{"compound": "dissociation of adsorbed SiHCl3 into adsorbed SiHCl2 and Cl on CO-precovered Ni/Si-terminated NiSi(111) (8.6 CO/nm²)", "system": "periodic surface cell of 1.16 square nanometres", "method": "rev-vdW-DF2", "remark": "this method missed its lab check on clean surfaces' barriers; the surface itself rearranges; the barrier may be too high, as the path starts above the reactants' lowest state; the layer rearranges into a higher form than its reference, and a lower one may exist; further bonds break past the saddle", "intrinsic activation energy of the surface step, from the adsorbed reactant [eV]": 2.41}
{"compound": "loss of the cyclo-CCHCHCHCH ligand from Rh(cyclo-CCHCHCHCH)(CH2CHCHCH2)* to the Rh(100) surface, leaving Rh(CH2CHCHCH2)*", "method": "optB88-vdW//rev-vdW-DF2", "remark": "the same calculation in rev-vdW-DF2 missed its lab check; an adsorbate's ring lies on the surface, and has nearly left its metal", "intrinsic activation energy of the surface step, from the adsorbed reactant [eV]": 0.83}
{"compound": "reaction RuCp2* → Ru(cyclo[CCHCHCHCH])(Cp)* + H* on Ru(0001) precovered with 3.8 CO per nm²", "system": "periodic surface cell of 1.59 square nanometres", "method": "optB88-vdW//rev-vdW-DF2", "remark": "the same calculation in rev-vdW-DF2 missed its lab check on clean surfaces' barriers", "intrinsic activation energy of the surface step, from the adsorbed reactant [eV]": 0.34, "E_TS(covered) − E_TS(clean), both relative to the gas phase [eV]": -0.35}